Simulation summary

Cs2NaLi2Br5 (space group P1), uniaxial strain ε = +1.5% along [100]; PBEsol (remark: doubtful: the cell's symmetry or starting geometry may have kept it from a lower structure); ⟨ε_⊥⟩ -0.508 %
TiCo2As2 (space group P-3m1), uniaxial strain ε = +1.5% along [1-100]; r2SCAN; ⟨ε_⊥⟩ -0.532 %
W2TiS2Se4 (space group P3m1), uniaxial strain ε = -1.2% along [11-20]; r2SCAN+D3(BJ); ⟨ε_⊥⟩ 0.211 %
In2AlGaSe6 (space group R3m), uniaxial strain ε = +0.75% along [11-20]; r2SCAN+D3(BJ); ⟨ε_⊥⟩ -0.216 %
Cs2LiRhF6 (space group P-3m1), uniaxial strain ε = -2% along [11-20]; PBEsol; ⟨ε_⊥⟩ 0.534 %
YCoIn5 (space group P4/mmm), uniaxial strain ε = +2.4% along [001]; r2SCAN; ⟨ε_⊥⟩ -0.612 %
HfCrN (space group P4/nmm), uniaxial strain ε = +2% along [001]; r2SCAN; ⟨ε_⊥⟩ -0.371 %
anti-K2NiF4-type K4OBr2, uniaxial strain ε = +1% along [110]; r2SCAN; ⟨ε_⊥⟩ -0.280 %
Hg4SrAs2 (space group R-3m), -2.4% uniaxial strain along [11-20]; r2SCAN; ⟨ε_⊥⟩ 1.109 %
Sc2CrNi9 (space group P4/mmm), uniaxial strain ε = +0.5% along [001]; PBEsol; ⟨ε_⊥⟩ -0.169 %
chalcopyrite CdSiAs2, uniaxial strain ε = -1% along [001]; HSE06; ⟨ε_⊥⟩ 0.353 %
Ti2Rh (space group I4/mmm), uniaxial strain ε = +1.5% along [001]; r2SCAN; ⟨ε_⊥⟩ -0.430 %
InGa3Sb3As (space group R3m), uniaxial strain ε = -2% along [11-20]; r2SCAN; ⟨ε_⊥⟩ 0.461 %
Sn2GePb (space group I-42d), uniaxial strain ε = +0.75% along [001]; r2SCAN; ⟨ε_⊥⟩ -0.249 %
CuMo8 (space group I4/mmm), uniaxial strain ε = +0.5% along [110]; r2SCAN; ⟨ε_⊥⟩ -0.176 %
2H-NbS2 (space group P63/mmc), +0.75% uniaxial strain along [1-100]; r2SCAN+D3(BJ); ⟨ε_⊥⟩ -0.179 %
Ti7In4 (space group R-3m), uniaxial strain ε = +0.5% along [0001]; PBEsol; ⟨ε_⊥⟩ -0.112 %
AgAlSiTe4 (space group I-4), uniaxial strain ε = +2.4% along [001]; HSE06; ⟨ε_⊥⟩ -0.895 %
SnPtS3Te (space group P3m1), uniaxial strain ε = +0.8% along [11-20]; r2SCAN+rVV10; ⟨ε_⊥⟩ -0.288 %
Hf6PtAl2 (space group P-62m), +0.8% uniaxial strain along [1-100]; r2SCAN; ⟨ε_⊥⟩ -0.245 %
Pt2Cu3Al5 (space group P4/mmm), uniaxial strain ε = +3.6% along [110]; r2SCAN; ⟨ε_⊥⟩ -1.051 %
chalcopyrite AgAlSe2 (space group I-42d), +0.8% uniaxial strain along [110]; HSE06; ⟨ε_⊥⟩ -0.250 %
NiAs-type NbS, uniaxial strain ε = -3% along [1-100]; r2SCAN; ⟨ε_⊥⟩ 0.984 %
Gd2MoO2 (space group I4/mmm), uniaxial strain ε = +1% along [001]; PBEsol; ⟨ε_⊥⟩ -0.275 %